{"compound": "MeOH adsorbed on Ru(0001), with a full layer of H in fcc hollows", "system": "coverage 0.99 per nm², intact", "method": "r2SCAN+rVV10", "d_min(O_ads···Ru_surf), nonbonded [angstrom]": 3.01, "largest Δr(C–O) upon adsorption [angstrom]": 0.004, "largest Δr(O–H) upon adsorption [angstrom]": 0.003, "largest Δr(C–H) upon adsorption [angstrom]": 0.001}